Calculated properties

We ran DFT-r2SCAN on Al on Zn's site next to interstitial O in InGaZnO4 in P2/m (Ga and Zn ordered in rows, charge +1, on the O site with 2 Ga at 1.89 to 1.90 Å and 2 Zn at 1.99 to 2.34 Å) and found that its net atomic charge from Bader analysis for one O atom 2.8 Å from the center of the defect is -1.41 e, its net atomic charge from Bader analysis for one Zn atom 3.0 Å from the center of the defect is 1.32 e, its net atomic charge from Bader analysis for one Ga atom 3.0 Å from the center of the defect is 1.90 e, its net atomic charge from Bader analysis for one Ga atom 3.2 Å from the center of the defect is 1.94 e, its net atomic charge from Bader analysis for one O atom 3.3 Å from the center of the defect is -1.29 e and its net atomic charge from Bader analysis for one Ga atom 3.3 Å from the center of the defect is 1.93 e.
We ran r²SCAN on r²SCAN+rVV10 geometries on a surface O atom (bonded to 2 Zr, and to Hf of the adsorbate; 0.1 Å above the adsorbate-free surface's top heavy atom) beside the adsorbed product of the step HfCl4 → HfCl3* + Cl* on bare m-ZrO2(-111) surface (coverage 0.75 per nm²) (remark: the product may have lower forms) and found that its net Bader charge of the oxygen atom in the ground state is -1.28 e and its Q_Bader of O (final state, incl. core-hole charge) is -0.79 e.
We ran r²SCAN on r²SCAN+rVV10 geometries on a surface O atom (bonded to 3 Al, and to In of the adsorbate; 1.8 Å below the adsorbate-free surface's top heavy atom) beside intact adsorbed InCl3 on amorphous Al2O3 surface at a coverage of 7.2 OH per nm² (coverage 0.90 per nm²) (remark: one small patch, and a learned potential made the glass; the surface is metastable, as it has a lower form; a bond of the surface opens) and found that its net Bader charge of the oxygen atom in the ground state is -1.60 e and its Q_Bader of O (final state, incl. core-hole charge) is -0.94 e.
We ran r²SCAN on r²SCAN+rVV10 geometries on a surface O atom (bonded to H and Hf, and to Hf of the adsorbate; donating an H bond to O; 0.3 Å above the adsorbate-free surface's top heavy atom) beside intact adsorbed Hf(OMe)4 on (-111)-oriented monoclinic HfO2 after surface hydroxylation (2.3 × 10¹⁴ terminal and 2.3 × 10¹⁴ bridging OH groups/cm²) (coverage 0.76 per nm²) (remark: a bond of the surface opens) and found that its net Bader charge of the oxygen atom in the ground state is -1.34 e and its Q_Bader of O (final state, incl. core-hole charge) is -0.82 e.
When an O atom (in ClMoO2; bonded to Mo, and to Al of the surface) of reacted MoO2Cl2 (split into ClMoO2 (on Al and N) and Cl (on Al)) on pristine AlN(10-10) (coverage 1.08 per nm²) is calculated with r²SCAN on r²SCAN+rVV10 geometries (remark: other products may be lower), the net Bader charge of the oxygen atom in the ground state is -1.22 e, the Q_Bader of O (final state, incl. core-hole charge) is -0.77 e and the screening electrons gained by the adsorbate with the core hole (Bader count, which overstates charge transfer) is 0.41.
We ran r²SCAN on r²SCAN+rVV10 geometries on an O atom (in a molecule with no bond to the surface; bonded to H and C; accepting an H bond from O, donating an H bond to O) of intact adsorbed BuOH on amorphous SiO2 with 4.1 OH per nm² (coverage 0.69 per nm²) (remark: one small patch, and a learned potential made the glass; the surface is metastable, as it has a lower form) and found that its net Bader charge of the oxygen atom in the ground state is -1.21 e, its Q_Bader of O (final state, incl. core-hole charge) is -0.92 e and its screening electrons gained by the adsorbate with the core hole (Bader count, which overstates charge transfer) is 0.12.
We ran DFT-r2SCAN on the Ag–S complex (Ag_Zn–S_O) in B4 ZnO (charge +3) and found that its net atomic charge from Bader analysis for one O atom 2.2 Å from the center of the defect is -1.22 e, its net atomic charge from Bader analysis for one O atom 2.3 Å from the center of the defect is -1.24 e, its net atomic charge from Bader analysis for one O atom 2.7 Å from the center of the defect is -1.24 e, its net Bader charge of one zinc atom located 3.0 Å from the center of the defect, for the lower-valued of 2 kinds of site there is 1.18 e, its Zn QTAIM charge (single atom, 3.0 Å from the defect centre, higher-valued of 2 site types there) is 1.24 e and its net atomic charge from Bader analysis for one O atom 3.1 Å from the center of the defect is -1.25 e.
When a surface O atom (bonded to 3 Ru, and to Al of the adsorbate; 0.1 Å above the adsorbate-free surface's top heavy atom) beside intact adsorbed AlCl3 on Ru(0001) with a quarter monolayer of atomic oxygen adsorbed at hcp hollows in a (2×2) arrangement (coverage 0.99 per nm²) is calculated with r²SCAN on r²SCAN+rVV10 geometries, the net Bader charge of the oxygen atom in the ground state is -1.22 e and the Q_Bader of O (final state, incl. core-hole charge) is -0.83 e.
We ran r²SCAN on r²SCAN+rVV10 geometries on an O atom (bonded to C, and to 2 Mo of the surface; one of 2 alike) of intact adsorbed CoCp(CO)2 on bare Mo(110) (coverage 0.89 per nm²) and found that its net Bader charge of the oxygen atom in the ground state is -1.16 e, its Q_Bader of O (final state, incl. core-hole charge) is -0.77 e and its screening electrons gained by the adsorbate with the core hole (Bader count, which overstates charge transfer) is 0.81.
When a F dopant on an O site (F_O) in bixbyite In2O3 (charge +1) is calculated with DFT-r2SCAN, the avg. Bader charge (2 O sites, 3.6 Å from defect center) is -1.28 e.
When a Ga dopant on a Ge site (Ga_Ge) in tetragonal GeO2 (charge -1) is calculated with DFT-r2SCAN, the avg. Bader charge (4 O sites, 1.9 Å from defect center) is -1.30 e, the avg. Bader charge (2 O sites, 2.0 Å from defect center) is -1.29 e, the avg. Bader charge (2 Ge sites, 2.9 Å from defect center) is 2.59 e, the avg. Bader charge (4 O sites, 3.3 Å from defect center) is -1.29 e and the avg. Bader charge (3 Ge sites, 3.4 Å from defect center) is 2.58 e.
When a surface O atom (bonded to H and 2 Sn; donating an H bond to O; 0.7 Å below the surface's top heavy atom; one of 6 alike) of hydroxylated rutile SnO2(110), with 4.7 terminal OH and 4.7 bridging OH per nm² is calculated with r²SCAN on r²SCAN+rVV10 geometries, the net Bader charge of the oxygen atom in the ground state is -1.30 e and the Q_Bader of O (final state, incl. core-hole charge) is -0.83 e.
When an O atom (bonded to 1 Si at 1.60 Å and 1 Ti at 1.88 Å with an angle of 142°; 1.9 Å into the amorphous SiO2 from the electrode's outer plane) in a stack of TiN(001)/a-SiO2/TiN(001) stack with 1.7 extra O atoms per nm² is calculated with DFT-r2SCAN (remark: one small model of the interface), the ground-state net Bader charge on the oxygen atom is -1.48 e and the electron gain on the core-hole atom in bands within about 1 eV of the Fermi level is -0.02.
We ran r²SCAN on r²SCAN+rVV10 geometries on an O atom (bonded to S, and to Cu of the surface) of intact adsorbed MeSO3H on clean (111) surface of copper (coverage 1.14 per nm²) and found that its net Bader charge of the oxygen atom in the ground state is -1.35 e, its Q_Bader of O (final state, incl. core-hole charge) is -0.78 e and its screening electrons gained by the adsorbate with the core hole (Bader count, which overstates charge transfer) is 0.30.
We ran DFT-r2SCAN on the vacancy–H complex (V_Ti–H_i) in anatase (TiO2) (charge -3, atom: O with 2 Ti at 1.79 to 1.81 Å, 2.3 Å from the defect) and found that its net Bader charge on O in the ground state is -1.06 e and its Δq_Bader(O) relative to the pristine bulk is 0.10 e.
When the O–O complex (O_i–O_i) in β-Ga2O3 in C2/m (charge 0, on the O site with 3 Ga at 1.84 to 1.94 Å, atom: O with 1 O at 1.47 Å and 3 Ga at 1.93 to 2.24 Å, bonded to the defect's own O) is calculated with DFT-r2SCAN, the net Bader charge on O in the ground state is -0.76 e and the Δq_Bader(O) relative to the pristine bulk is 0.54 e.